When a neutral Ru vacancy (site 1 of 2) in Y5Ru2Au in Fmmm (32-atom cell, from the pure elements) is calculated with MS1 (remark: doubtful: it includes the strain energy of another functional's geometry), the energy of formation is 0.95 eV.

We ran LDA on a Pt2Ni5(001) slab in I4/mmm, no. 139 (12.0 Å thick film) and found that its WF is 5.94 eV.